Simulation summary

[binary-encounter-Bethe (BEB) theory on G0W0 levels//ωB97X-D3(BJ)] gaseous AlHCl, name: chlorohydridoaluminium (remark: not checked against measurements): Maxwellian EII rate coefficient at kT_e = 2 eV = 3.5e-16 m³/s, Maxwellian EII rate coefficient at kT_e = 3 eV = 2.4e-15 m³/s, Maxwellian EII rate coefficient at kT_e = 5 eV = 1.4e-14 m³/s, Maxwellian EII rate coefficient at kT_e = 10 eV = 6.3e-14 m³/s
[DD-r2SCAN] GaN, Ga vacancy next to Be substituting for Ga, spin magnetic moments of 2 and 1 μB in charge states -2 and -3, respectively (remark: the pair isn't bound at some charges; such values missed their lab check): vertical emission energy for radiative capture of an electron by the defect in charge state -2 = 0.58 eV, optical ionization energy (vertical) for electron detrapping from charge -3 = 1.84 eV, photon energy of vertical emission on hole capture at charge -3, if radiative = 1.85 eV, vertical valence-band-to-defect transition energy, initial charge -2 = 3.12 eV
[DFT (PBEsol)] amorphous InGaZnO4 with 6.9 OH per nm², band of the rock of CH3 bonded to C (mixed with the rock of CH2 bonded to C and O; the highest in wavenumber of 3 such; 3 modes per cell) at the reacting site after the step O-H* + Si(OEt)4 → O-Si(OEt)3* + EtOH, 1.2 nm² cell (remark: not checked against measurements; one small patch, and a learned potential made the glass; the product may have lower forms): infrared intensity per cell for polarization perpendicular to the surface = 12 km/mol
[ωB97M-V//r2SCAN+rVV10] zb-ZnS(110) with 1 ML H₂S (one per top Zn), a third of the H₂S dissociated to SH + H, etch step *Zn + *SH + HCl(g) → *Zn-Cl + H2S(g) (HCl turning SH into H2S), 1.22 nm² slab cell (remark: not checked against measurements; the reference surface relaxed to a lower form): intrinsic barrier from the adsorbed state = 0.48 eV, transition-state energy relative to the separated reactants = 0.14 eV, reverse reaction barrier with the products still adsorbed = 0.05 eV
[r2SCAN with semicore states] In-Ga-Zn oxide (amorphous, 5:1:3 metal atomic ratio), O atom (bonded to 4 In at 2.14 to 2.38 Å), defect-free, melt-quenched sample 5 (remark: such values missed their lab check; a learned potential made the glass): C_Q(¹⁷O) = 1.37 MHz
[PBE0-D3(BJ)//ωB97X-D3(BJ)] intermediate of the gas-phase ligand exchange TaCp(CO)4 + AlCl3 → TaCl(CO)4 + AlCpCl2, spin multiplicity 1, containing both the breaking and the forming bonds (remark: not checked against measurements): enthalpy at 298 K with respect to the infinitely separated reactants = 4.5 kJ mol⁻¹
[HSE06 hybrid DFT] baddeleyite-type HfO₂, Ta substituting for Hf next to Sc substituting for Hf, charge +1, spin 1/2, about C1 symmetry, nucleus: O with 2 Hf at 2.03 to 2.11 Å and 1 Sc at 2.05 Å, 2.77 Å from the atom with the most spin: a_iso(¹⁷O) = -6.35 MHz, ¹⁷O dipolar hyperfine coupling T (A∥ = a_iso + 2T) = -6.22 MHz, ¹⁷O CQ = 0.72 MHz, ηQ = 0.46, N↑ − N↓ in the atom's Voronoi cell = 0.035 electrons, s-orbital spin population in the atom's PAW sphere = 0.001 electrons
[PBE0-D3(BJ)//ωB97X-D3(BJ)] the gas-phase dissociative electron attachment e⁻ + NbF5(NMe3) → NbF4(NMe3)⁻ + F (remark: not checked against measurements): thermochemical reaction threshold ΔE(0 K) = 4.64 eV
[HSE06 on r2SCAN+rVV10 geometries] zinc blende AlN with Fe on 4.17% of the cation sites, stress-free, one quasi-random Al46Fe2N48 cell (remark: not checked against measurements): relative energy with respect to the wurtzite phase = 49.9 meV per formula unit
[LAK on r2SCAN geometries] amorphous In-Ga-Zn oxide (In:Ga:Zn = 2:3:1), O vacancy holding one H (charge 0; as H on metal; the missing O was bonded to 2 In and 2 Ga; nearest metals Ga at 2.0 Å, Ga at 2.0 Å, In at 2.5 Å, In at 2.5 Å and In at 3.5 Å) (remark: not checked against measurements; a learned potential made the glass; this form is never the stable one in HSE06): standard deviation of the full EPR spectrum due to In, Ga and H hyperfine splittings = 136.3 mT, overall ESR hyperfine broadening from In, Ga and H nuclei (standard deviation σ, single dominant nucleus excluded) = 18.2 mT, normalized participation ratio of the spin density (~170-atom cell) = 0.029
[HSE06 hybrid DFT] ordered Mg₀.₂₅Zn₀.₇₅Se [P4̄3m, cubic], Na substituting for Zn, ordered alloy (remark: a lower state may be missing; a charge may not be stable; a further charge may be stable; not checked against measurements): most positive stable charge = 1 e
[r2SCAN+rVV10] bulk hexagonal (P-3m1) La2O3 (remark: not checked against measurements): volume per cation = 40.60 Å³